formula & system & functional & theoretical electronic band gap [eV] \\
\hline
BaAuNiSn2 & (100) film, about 9 Å thick (on the ordered crystal's own axes), with Ge for the outermost Sn & r2SCAN & 0.0 \\